Relaxed structures from a DFT study of N on O's site near the interface of SiO2 on the polar faces of GaN

They can include metastable forms and reference structures, such as a clean host or a free molecule. Learned potentials proposed many of the starting structures, and made any amorphous part.

A periodic cell (Ga79H6N76O72Si33, charge +1), relaxed in r2SCAN:
266
Lattice="11.4786 0 0 -0.4415 11.4701 0 0.483 -0.349 25.1699" pbc="T T T"
N 2.279 8.868 0.427
N 8.431 7.219 0.516
N 4.571 11.133 0.599
N 9.358 4.198 0.696
N 6.225 4.896 0.737
N 3.199 5.749 0.71
N 0.093 6.497 0.709
N 5.385 8.03 0.682
N 1.868 0.48 0.839
N 0.99 3.484 0.845
N 10.688 9.583 0.821
N 7.698 10.374 0.846
N 10.295 1.205 0.904
N 7.176 1.941 0.89
N 4.089 2.737 0.958
Ga 1.858 7.081 1.247
Ga 10.231 7.753 1.24
Ga 4.048 9.367 1.206
Ga 3.696 0.9 1.342
Ga 11.101 4.755 1.349
Ga 7.99 5.445 1.259
Ga 7.172 8.568 1.32
Ga 1.009 10.109 1.307
Ga 6.734 0.132 1.379
Ga 8.956 2.446 1.428
Ga 2.743 4.012 1.428
Ga 4.976 6.219 1.358
Ga 0.544 1.72 1.495
Ga 5.859 3.201 1.513
Ga 9.433 10.908 1.488
N 1.882 7.066 3.235
N 10.233 7.795 3.233
N 4.072 9.336 3.215
N 6.734 0.138 3.345
N 3.66 0.906 3.33
N 11.131 4.737 3.313
N 8.041 5.507 3.253
N 4.969 6.272 3.304
N 7.169 8.555 3.277
N 1.006 10.09 3.277
N 0.567 1.693 3.422
N 8.935 2.449 3.385
N 5.852 3.201 3.431
N 2.752 3.991 3.366
N 9.399 10.864 3.416
Ga 9.36 4.25 3.95
Ga 3.197 5.79 3.929
Ga 0.105 6.541 3.877
Ga 8.489 7.276 3.916
Ga 5.393 8.066 3.907
Ga 2.331 8.832 3.918
Ga 10.725 9.559 3.929
Ga 4.526 11.095 3.949
Ga 1.897 0.394 3.962
Ga 10.272 1.187 4.019
Ga 7.176 1.916 4.005
Ga 4.071 2.692 3.994
Ga 0.985 3.491 3.988
Ga 6.295 5.007 3.962
Ga 7.618 10.333 3.961
N 1.89 0.398 5.931
N 0.992 3.478 5.931
N 9.363 4.245 5.908
N 6.286 5.003 5.914
N 3.215 5.78 5.881
N 0.119 6.543 5.851
N 8.494 7.288 5.884
N 5.409 8.065 5.891
N 2.339 8.843 5.891
N 10.736 9.578 5.889
N 7.625 10.341 5.93
N 4.536 11.103 5.924
N 10.28 1.178 5.978
N 7.17 1.925 5.952
N 4.077 2.699 5.955
Ga 8.931 2.458 6.548
Ga 2.756 4.01 6.531
Ga 11.138 4.762 6.499
Ga 8.038 5.513 6.549
Ga 4.972 6.279 6.543
Ga 1.891 7.051 6.492
Ga 10.266 7.807 6.504
Ga 7.176 8.556 6.538
Ga 9.408 10.835 6.532
Ga 6.74 0.143 6.559
Ga 3.653 0.903 6.558
Ga 0.586 1.689 6.559
Ga 5.856 3.221 6.56
Ga 4.098 9.329 6.565
Ga 1.002 10.091 6.56
N 11.135 4.761 8.444
N 1.918 7.057 8.429
N 6.756 0.142 8.538
N 3.664 0.901 8.533
N 0.608 1.692 8.545
N 8.922 2.445 8.497
N 5.858 3.213 8.526
N 2.745 4.026 8.477
N 8.018 5.501 8.503
N 4.988 6.272 8.511
N 10.264 7.823 8.452
N 7.19 8.566 8.521
N 0.999 10.1 8.548
N 9.424 10.827 8.506
N 4.118 9.337 8.56
Ga 10.271 1.172 9.035
Ga 0.142 6.561 9.017
Ga 4.056 2.737 9.071
Ga 0.988 3.531 9.104
Ga 9.373 4.245 9.086
Ga 8.527 7.267 9.116
Ga 2.32 8.805 9.13
Ga 7.659 10.35 9.083
Ga 1.92 0.392 9.185
Ga 7.166 1.927 9.18
Ga 6.265 4.988 9.216
Ga 3.216 5.795 9.158
Ga 5.444 8.026 9.158
Ga 10.727 9.549 9.21
Ga 4.564 11.136 9.177
N 0.182 6.598 10.891
N 10.283 1.178 10.958
N 4.001 2.765 10.968
N 9.364 4.24 11.011
N 8.515 7.23 11.039
O 7.748 10.377 11.048
N 0.929 3.549 11.117
N 3.227 5.806 11.083
N 2.347 8.824 11.086
N 7.15 1.88 11.162
N 6.213 4.95 11.242
N 5.459 8.046 11.179
N 10.744 9.522 11.232
N 4.577 11.143 11.222
N 1.932 0.428 11.29
Ga 0.542 1.731 11.434
Ga 4.102 9.326 11.472
Ga 8.953 2.468 11.619
Ga 11.082 4.906 11.595
Ga 5.75 3.113 11.719
Ga 8.023 5.453 11.729
Ga 3.75 1.056 11.757
Ga 2.737 4.051 11.766
Ga 1.868 7.02 11.787
Ga 10.271 7.639 11.771
Ga 7.257 8.498 11.755
Ga 9.558 10.925 11.77
Ga 1.054 10.039 11.896
Ga 6.779 0.141 12.049
Ga 4.907 6.264 11.957
O 10.621 6.041 13.093
O 4.93 1.992 13.236
H 2.699 3.985 13.286
H 1.714 6.939 13.301
O 9.183 2.434 13.389
N 8.323 8.73 13.387
O 10.308 0.017 13.476
O 8.14 5.451 13.527
O 1.314 9.732 13.651
O 4.809 6.478 13.779
Si 9.634 1.223 14.338
Si 9.546 5.664 14.273
N 8.203 9.551 14.269
Si 6.981 10.898 14.383
Si 4.884 2.516 14.811
O 6.047 3.658 14.871
O 3.224 8.236 14.876
Si 2.239 9.529 14.94
O 8.284 0.611 15.044
O 3.232 10.836 15
O 10.003 4.377 15.11
Si 3.938 6.79 15.115
O 3.431 3.064 15.227
O 2.79 5.637 15.307
O 9.568 6.918 15.305
O 5.78 10.397 15.326
O 10.636 1.815 15.455
O 0.916 3.717 15.687
O 5.254 1.296 15.797
Si 2.449 4.172 15.903
Si 10.855 3.337 15.991
O 7.364 5.818 16.038
Si 4.488 11.188 15.956
Si 6.75 4.31 16.192
O 1.394 9.465 16.295
O 4.788 6.856 16.536
Si 8.491 6.918 16.499
O 7.847 3.276 16.756
O 8.037 8.453 16.779
O 10.37 9.828 16.871
O 5.559 4.474 17.281
O 10.313 3.378 17.534
O 2.647 4.175 17.479
Si 0.369 9.551 17.519
Si 8.908 9.6 17.542
O 4.215 10.773 17.476
O 7.973 10.912 17.699
Si 5.242 5.971 17.853
O 9.112 6.409 17.901
Si 8.78 3.189 18.093
O 0.417 8.138 18.325
O 0.817 10.77 18.511
O 6.586 6.425 18.686
O 8.557 1.781 18.834
Si 2.729 4.887 18.911
O 4.032 5.863 18.914
Si 4.826 -0.186 19.02
Si 7.945 0.299 19.016
O 8.294 4.334 19.146
Si 8.107 5.947 19.098
O 9.308 9.178 19.056
O 6.354 0.297 19.167
O 3.916 1.14 19.227
O 1.42 5.792 19.198
Si 0.935 7.282 19.603
O 2.881 3.65 19.916
Si 1.133 -0.143 20.043
O 3.979 10.035 19.986
O 1.591 1.399 20.25
O 2.217 8.043 20.222
Si 3.076 2.089 20.255
Si 9.38 10.1 20.395
O 8.084 11.062 20.361
O 8.562 6.62 20.485
O 10.637 11.108 20.488
O 11.198 7.106 20.678
Si 2.819 9.37 20.924
O 1.634 10.465 21.029
Si 9.74 7.358 21.321
O 9.461 8.947 21.509
O 3.924 2.169 21.626
O 5.317 0.034 22.317
O 3.209 8.929 22.445
Si 4.803 1.478 22.777
O 9.641 6.751 22.844
O 5.699 8.968 23.398
O 6.022 2.242 23.539
O 4.895 4.474 23.496
O 11.045 4.585 23.534
O 1.093 7.657 23.505
O 9.748 2.228 23.618
O 8.341 4.419 23.629
O 2.303 5.05 23.552
O 1.097 1.199 23.722
O 6.947 6.566 23.652
O 7.765 -0.24 23.799
O 4.251 6.918 23.794
O 8.286 8.64 23.839
Si 2.265 8.709 23.765
Ga 5.578 10.71 23.765
O 9.89 10.656 23.824
O 3.675 1.052 23.933
Ga 6.58 4.005 23.948
Ga 0.735 5.905 23.912
Si 8.499 7.054 23.948
O 1.625 10.211 23.862
Si 9.769 3.77 24.038
Ga 10.834 0.898 24.095
Si 3.753 5.389 24.079
Si 5.71 7.567 24.078
Si 2.291 0.291 24.245
Si 8.422 10.177 24.242
H 7.635 1.558 25.033
H 1.483 3.08 24.991
H 11.115 9.357 24.974
H 4.648 2.409 25.111

A periodic cell (Ga79H6N76O72Si33, charge +3), relaxed in HSE06:
266
Lattice="11.4786 0 0 -0.4415 11.4701 0 0.483 -0.349 25.1699" pbc="T T T"
N 2.292 8.873 0.443
N 8.44 7.229 0.528
N 4.583 11.14 0.609
N 9.371 4.206 0.709
N 3.216 5.756 0.713
N 0.107 6.502 0.719
N 5.398 8.041 0.69
N 6.237 4.904 0.751
N 10.697 9.586 0.836
N 1.875 0.478 0.86
N 10.304 1.21 0.917
N 7.188 1.949 0.907
N 1.001 3.488 0.855
N 7.708 10.378 0.865
N 4.102 2.743 0.971
Ga 1.872 7.085 1.242
Ga 10.242 7.757 1.239
Ga 4.061 9.376 1.202
Ga 3.706 0.905 1.336
Ga 11.114 4.76 1.349
Ga 8.002 5.452 1.255
Ga 7.183 8.574 1.321
Ga 1.017 10.109 1.309
Ga 6.744 0.139 1.378
Ga 8.968 2.454 1.428
Ga 2.756 4.018 1.42
Ga 4.989 6.23 1.354
Ga 0.553 1.724 1.495
Ga 5.87 3.208 1.517
Ga 9.444 10.914 1.49
N 1.893 7.071 3.237
N 10.243 7.799 3.244
N 4.085 9.341 3.221
N 3.67 0.911 3.336
N 11.141 4.743 3.321
N 8.055 5.514 3.26
N 4.983 6.281 3.308
N 7.182 8.56 3.289
N 1.014 10.093 3.287
N 6.746 0.143 3.357
N 0.576 1.697 3.428
N 8.947 2.455 3.394
N 5.865 3.208 3.44
N 2.762 3.996 3.366
N 9.409 10.869 3.428
Ga 1.906 0.399 3.948
Ga 9.37 4.256 3.94
Ga 6.309 5.016 3.949
Ga 3.209 5.795 3.908
Ga 0.117 6.545 3.865
Ga 8.501 7.28 3.91
Ga 5.405 8.073 3.897
Ga 2.342 8.836 3.902
Ga 10.734 9.563 3.922
Ga 4.536 11.101 3.933
Ga 10.282 1.192 4.009
Ga 7.19 1.923 3.995
Ga 4.081 2.698 3.976
Ga 0.995 3.494 3.974
Ga 7.629 10.337 3.952
N 1.895 0.403 5.933
N 4.088 2.705 5.95
N 0.999 3.478 5.926
N 9.371 4.248 5.911
N 6.303 5.013 5.912
N 3.228 5.785 5.865
N 0.13 6.545 5.854
N 8.505 7.293 5.899
N 5.423 8.073 5.902
N 2.35 8.848 5.885
N 10.739 9.582 5.896
N 7.636 10.342 5.946
N 4.546 11.108 5.922
N 10.288 1.179 5.985
N 7.185 1.932 5.954
Ga 6.748 0.152 6.527
Ga 3.66 0.909 6.523
Ga 0.59 1.693 6.54
Ga 8.946 2.462 6.535
Ga 5.868 3.231 6.527
Ga 2.763 4.017 6.493
Ga 11.146 4.761 6.475
Ga 8.054 5.514 6.536
Ga 4.981 6.279 6.512
Ga 1.908 7.053 6.46
Ga 10.28 7.809 6.487
Ga 7.188 8.559 6.524
Ga 4.104 9.337 6.536
Ga 1.01 10.092 6.529
Ga 9.419 10.841 6.519
N 2.749 4.034 8.445
N 11.141 4.753 8.431
N 1.942 7.058 8.404
N 6.765 0.154 8.528
N 3.669 0.904 8.516
N 8.94 2.445 8.502
N 5.87 3.232 8.505
N 8.042 5.508 8.516
N 4.996 6.273 8.491
N 10.283 7.821 8.457
N 1 10.094 8.53
N 9.424 10.83 8.531
N 0.605 1.691 8.556
N 7.204 8.569 8.572
N 4.12 9.348 8.557
Ga 10.274 1.172 9.045
Ga 4.062 2.751 9.002
Ga 0.174 6.545 8.957
Ga 7.654 10.374 9.04
Ga 1.921 0.382 9.126
Ga 7.174 1.946 9.135
Ga 1.004 3.535 9.068
Ga 9.391 4.239 9.079
Ga 3.227 5.789 9.124
Ga 8.56 7.261 9.091
Ga 5.423 8.022 9.101
Ga 2.319 8.803 9.095
Ga 4.574 11.148 9.127
Ga 6.28 5.005 9.182
Ga 10.739 9.552 9.186
N 0.242 6.559 10.833
N 4.002 2.777 10.9
N 10.29 1.152 11.001
N 9.387 4.233 11.028
N 7.152 1.923 11.109
N 0.95 3.544 11.096
N 3.252 5.794 11.059
N 8.56 7.264 11.093
N 2.357 8.821 11.06
N 6.24 4.992 11.22
N 5.454 8.062 11.156
N 10.751 9.506 11.234
O 7.688 10.36 11.171
N 4.582 11.164 11.214
N 1.925 0.407 11.252
Ga 0.565 1.73 11.364
Ga 4.1 9.349 11.407
Ga 7.248 8.534 11.458
Ga 3.712 1.062 11.605
Ga 8.957 2.458 11.623
Ga 5.746 3.165 11.625
Ga 11.117 4.895 11.563
Ga 2.752 4.042 11.738
Ga 8.048 5.443 11.742
Ga 10.385 7.614 11.657
Ga 1.909 7.009 11.753
Ga 9.557 10.897 11.8
Ga 4.908 6.265 11.936
Ga 1.071 10.025 11.879
Ga 6.694 0.303 12.069
O 10.634 6.1 13.034
O 4.97 2.146 13.148
H 2.752 3.914 13.269
H 1.724 6.91 13.269
O 8.972 2.225 13.396
O 8.201 5.427 13.535
N 7.22 8.498 13.592
O 1.304 9.666 13.632
O 9.627 11.248 13.562
O 4.768 6.479 13.759
Si 9.624 5.639 14.248
Si 9.541 1.083 14.364
N 6.82 8.074 14.511
Si 6.844 0.136 14.566
Si 4.96 2.564 14.718
O 6.12 3.655 14.904
O 10.167 4.319 14.974
O 3.146 8.143 14.951
Si 2.162 9.437 14.957
O 3.156 10.762 15.046
Si 3.914 6.711 15.128
O 8.227 0.558 15.207
O 10.635 1.732 15.349
O 2.848 5.478 15.277
O 9.621 6.877 15.294
O 5.732 10.318 15.318
O 5.528 1.085 15.373
O 3.553 2.901 15.373
O 1.009 3.517 15.671
Si 10.915 3.235 15.916
Si 2.503 4.047 15.949
Si 4.416 11.04 15.975
O 7.454 5.781 16.071
Si 6.815 4.295 16.241
O 1.315 9.433 16.297
O 4.796 6.78 16.525
Si 8.574 6.896 16.525
O 8.128 8.443 16.74
O 7.887 3.221 16.755
O 10.35 9.901 16.922
O 5.61 4.441 17.303
O 10.352 3.313 17.444
O 2.65 4.149 17.517
O 4.194 10.949 17.516
Si 0.343 9.583 17.561
Si 8.899 9.608 17.582
O 7.911 10.873 17.747
Si 5.275 5.936 17.87
O 9.178 6.412 17.928
Si 8.845 3.147 18.08
O 0.389 8.179 18.368
O 0.84 10.807 18.512
O 6.636 6.392 18.672
O 8.62 1.75 18.833
Si 2.733 4.899 18.938
O 4.064 5.836 18.921
Si 4.833 -0.102 19.11
Si 7.957 0.295 19.064
O 8.372 4.312 19.107
Si 8.159 5.923 19.108
O 9.284 9.165 19.081
O 6.366 0.355 19.211
O 1.442 5.835 19.169
O 3.929 1.213 19.306
Si 0.943 7.306 19.621
O 2.846 3.688 19.973
O 3.982 10.072 19.991
Si 1.136 -0.125 20.053
O 2.233 8.071 20.213
O 1.577 1.418 20.273
Si 3.046 2.134 20.328
Si 9.384 10.087 20.421
O 8.092 11.056 20.4
O 8.598 6.587 20.495
O 10.642 11.092 20.476
O 11.223 7.1 20.703
Si 2.825 9.39 20.935
O 1.643 10.485 21.028
Si 9.761 7.343 21.342
O 9.476 8.93 21.521
O 3.879 2.207 21.701
O 5.338 0.083 22.321
O 3.215 8.949 22.448
Si 4.796 1.503 22.815
O 9.645 6.754 22.863
O 5.703 8.984 23.407
O 4.932 4.534 23.481
O 1.126 7.65 23.519
O 9.763 2.241 23.635
O 5.999 2.274 23.583
O 11.057 4.595 23.55
O 2.327 5.05 23.563
O 1.111 1.192 23.747
O 8.356 4.435 23.652
O 6.954 6.582 23.664
O 7.774 -0.231 23.83
O 4.248 6.951 23.815
Si 2.287 8.707 23.779
Ga 5.59 10.726 23.759
O 9.893 10.662 23.849
Ga 0.761 5.901 23.919
O 8.289 8.649 23.857
O 1.638 10.204 23.884
O 3.692 1.026 23.969
Si 9.783 3.781 24.049
Ga 6.594 4.031 23.956
Si 8.503 7.063 23.962
Ga 10.843 0.905 24.102
Si 3.773 5.41 24.079
Si 5.719 7.584 24.084
Si 2.299 0.281 24.268
Si 8.428 10.182 24.263
H 1.492 3.079 25.003
H 11.123 9.365 24.99
H 7.646 1.564 25.052
H 4.679 2.412 25.127

A periodic cell (Ga79H6N76O72Si33, charge +3), relaxed in HSE06:
266
Lattice="11.4786 0 0 -0.4415 11.4701 0 0.483 -0.349 25.1699" pbc="T T T"
N 2.295 8.878 0.439
N 8.443 7.233 0.532
N 4.586 11.145 0.61
N 9.374 4.21 0.71
N 6.239 4.908 0.749
N 3.218 5.761 0.714
N 0.109 6.507 0.721
N 5.401 8.046 0.691
N 10.701 9.592 0.835
N 1.881 0.484 0.855
N 10.307 1.215 0.917
N 7.191 1.954 0.906
N 1.004 3.493 0.854
N 7.712 10.383 0.867
N 4.105 2.747 0.968
Ga 1.874 7.091 1.242
Ga 10.246 7.763 1.241
Ga 4.064 9.38 1.202
Ga 3.71 0.911 1.337
Ga 11.116 4.765 1.349
Ga 8.004 5.456 1.256
Ga 7.185 8.579 1.323
Ga 1.022 10.115 1.307
Ga 6.748 0.144 1.379
Ga 8.972 2.458 1.428
Ga 2.759 4.023 1.42
Ga 4.992 6.234 1.354
Ga 0.557 1.729 1.492
Ga 5.873 3.213 1.516
Ga 9.448 10.919 1.492
N 1.896 7.079 3.237
N 10.247 7.807 3.245
N 4.089 9.348 3.221
N 3.673 0.919 3.336
N 11.145 4.751 3.321
N 8.058 5.522 3.26
N 4.986 6.289 3.308
N 7.185 8.567 3.29
N 1.018 10.101 3.285
N 6.75 0.151 3.357
N 0.58 1.705 3.427
N 8.951 2.463 3.394
N 5.868 3.216 3.439
N 2.766 4.004 3.366
N 9.413 10.877 3.429
Ga 1.909 0.407 3.948
Ga 9.374 4.264 3.94
Ga 6.312 5.024 3.949
Ga 3.212 5.803 3.908
Ga 0.121 6.553 3.865
Ga 8.504 7.288 3.911
Ga 5.407 8.081 3.898
Ga 2.346 8.844 3.902
Ga 10.738 9.571 3.922
Ga 4.54 11.108 3.934
Ga 10.286 1.201 4.009
Ga 7.193 1.931 3.994
Ga 4.085 2.706 3.977
Ga 0.999 3.502 3.974
Ga 7.633 10.346 3.953
N 1.9 0.413 5.932
N 1.003 3.489 5.926
N 9.375 4.26 5.91
N 6.306 5.024 5.913
N 3.232 5.796 5.867
N 0.134 6.555 5.855
N 8.509 7.304 5.9
N 5.426 8.083 5.903
N 2.354 8.857 5.886
N 10.744 9.592 5.897
N 7.639 10.352 5.946
N 4.55 11.118 5.923
N 10.292 1.19 5.985
N 7.188 1.942 5.954
N 4.091 2.716 5.951
Ga 6.752 0.162 6.528
Ga 3.664 0.919 6.524
Ga 0.596 1.704 6.539
Ga 8.95 2.474 6.533
Ga 5.871 3.242 6.527
Ga 2.767 4.028 6.495
Ga 11.15 4.771 6.476
Ga 8.057 5.525 6.537
Ga 4.984 6.291 6.515
Ga 1.912 7.064 6.463
Ga 10.284 7.818 6.487
Ga 7.191 8.569 6.524
Ga 4.108 9.347 6.539
Ga 1.016 10.102 6.53
Ga 9.423 10.852 6.518
N 2.753 4.049 8.448
N 11.145 4.765 8.433
N 1.947 7.07 8.408
N 6.768 0.166 8.529
N 3.673 0.916 8.515
N 8.942 2.462 8.499
N 5.873 3.246 8.505
N 8.045 5.521 8.517
N 5.001 6.288 8.496
N 10.287 7.832 8.458
N 1.007 10.107 8.531
N 9.428 10.844 8.531
N 0.612 1.704 8.555
N 7.206 8.582 8.57
N 4.125 9.359 8.56
Ga 10.279 1.191 9.035
Ga 4.065 2.762 9.002
Ga 0.179 6.556 8.96
Ga 7.658 10.385 9.04
Ga 1.927 0.396 9.131
Ga 7.177 1.96 9.13
Ga 1.009 3.549 9.071
Ga 9.394 4.253 9.081
Ga 3.233 5.803 9.131
Ga 8.56 7.275 9.092
Ga 5.429 8.037 9.108
Ga 2.325 8.815 9.099
Ga 4.576 11.16 9.13
Ga 6.283 5.018 9.185
Ga 10.745 9.565 9.18
N 0.246 6.571 10.837
N 4.005 2.791 10.898
N 10.292 1.181 10.986
N 9.39 4.251 11.032
N 7.154 1.938 11.104
N 0.954 3.561 11.103
N 3.263 5.81 11.069
N 8.56 7.278 11.092
N 2.362 8.833 11.064
N 6.242 5.004 11.224
N 5.458 8.078 11.174
N 10.755 9.521 11.228
O 7.693 10.371 11.168
N 4.582 11.177 11.209
N 1.93 0.423 11.26
Ga 0.57 1.746 11.368
Ga 4.103 9.364 11.42
Ga 7.242 8.537 11.48
Ga 3.72 1.08 11.625
Ga 8.957 2.477 11.622
Ga 5.747 3.176 11.618
Ga 11.119 4.911 11.572
Ga 10.388 7.628 11.648
Ga 2.759 4.057 11.739
Ga 8.048 5.459 11.744
Ga 1.915 7.022 11.759
Ga 9.568 10.925 11.769
Ga 1.075 10.038 11.882
Ga 4.92 6.282 11.959
Ga 6.696 0.312 12.052
O 10.628 6.126 13.044
O 4.946 2.113 13.139
H 2.769 3.919 13.269
H 1.732 6.907 13.274
O 8.951 2.244 13.397
O 10.147 -0.152 13.521
O 8.194 5.456 13.536
N 7.708 8.763 13.596
O 1.304 9.648 13.629
O 4.815 6.522 13.775
Si 9.55 1.105 14.349
Si 9.616 5.651 14.253
N 8.427 9.083 14.35
Si 6.849 0.115 14.533
Si 4.947 2.521 14.714
O 6.107 3.614 14.898
O 10.161 4.322 14.962
O 3.129 8.12 14.979
Si 2.15 9.415 14.962
Si 3.944 6.712 15.137
O 3.157 10.73 15.054
O 8.246 0.513 15.167
O 2.9 5.452 15.263
O 9.603 6.86 15.333
O 5.745 10.27 15.251
O 5.539 1.044 15.36
O 10.626 1.747 15.354
O 3.541 2.859 15.373
O 1.006 3.535 15.654
Si 10.913 3.25 15.913
Si 2.512 4.034 15.937
Si 4.442 10.982 15.953
O 7.416 5.754 16.059
Si 6.792 4.266 16.237
O 1.275 9.422 16.284
O 4.807 6.78 16.545
Si 8.53 6.853 16.544
O 7.874 3.205 16.757
O 8.048 8.383 16.791
O 10.298 9.828 16.912
O 5.584 4.415 17.295
O 10.344 3.323 17.439
O 2.641 4.135 17.505
Si 0.302 9.546 17.549
O 4.246 10.894 17.499
Si 8.852 9.557 17.596
O 7.874 10.831 17.75
Si 5.265 5.91 17.878
O 9.154 6.358 17.933
Si 8.841 3.125 18.078
O 0.375 8.146 18.36
O 0.783 10.781 18.496
O 6.624 6.342 18.694
O 8.633 1.714 18.807
Si 2.719 4.872 18.932
O 4.05 5.81 18.924
Si 4.834 -0.131 19.093
Si 7.945 0.274 19.061
O 8.362 4.267 19.128
Si 8.147 5.878 19.127
O 9.263 9.137 19.094
O 6.356 0.358 19.222
O 1.425 5.804 19.168
O 3.905 1.172 19.266
Si 0.934 7.28 19.616
Si 1.114 -0.155 20.041
O 2.83 3.651 19.953
O 3.979 10.047 19.978
O 2.233 8.039 20.197
O 1.568 1.384 20.262
Si 3.039 2.097 20.302
Si 9.367 10.067 20.428
O 8.077 11.037 20.4
O 8.597 6.553 20.506
O 10.624 11.071 20.485
O 11.218 7.086 20.704
Si 2.819 9.362 20.918
O 1.628 10.446 21
Si 9.756 7.324 21.346
O 9.461 8.909 21.527
O 3.89 2.178 21.663
O 5.336 0.07 22.323
O 3.21 8.93 22.432
Si 4.8 1.498 22.799
O 9.647 6.747 22.872
O 5.702 8.985 23.408
O 4.929 4.529 23.485
O 1.119 7.658 23.524
O 9.764 2.242 23.637
O 6.005 2.274 23.559
O 11.062 4.595 23.552
O 2.328 5.058 23.563
O 1.112 1.195 23.745
O 8.358 4.434 23.652
O 6.956 6.583 23.667
O 7.778 -0.229 23.832
O 4.253 6.951 23.816
Si 2.289 8.709 23.772
Ga 5.594 10.727 23.763
O 9.897 10.663 23.849
Ga 0.76 5.906 23.919
O 8.291 8.65 23.862
O 1.658 10.213 23.872
O 3.692 1.046 23.96
Si 9.785 3.783 24.05
Ga 6.595 4.028 23.951
Si 8.505 7.065 23.967
Ga 10.845 0.906 24.101
Si 3.774 5.412 24.081
Si 5.722 7.586 24.086
Si 2.306 0.29 24.262
Si 8.432 10.184 24.265
H 1.495 3.087 25.002
H 11.125 9.37 24.99
H 7.651 1.569 25.051
H 4.676 2.415 25.123
